a-InGaZnO4 (cooling rate 270 K/ps), Zn atom (bonded to 4 O; to 5 O without the defect; 2.67 Å from the defect) at an O vacancy (charge +2; the missing O was bonded to 2 In and 2 Zn; nearest metals In at 2.2 Å, In at 2.4 Å, Zn at 2.7 Å, Zn at 2.9 Å and Zn at 3.1 Å) by HSE06 on r2SCAN geometries (remark: such values missed their lab check; a learned potential made the glass) → quadrupole coupling C_Q of ⁶⁷Zn -14.7 MHz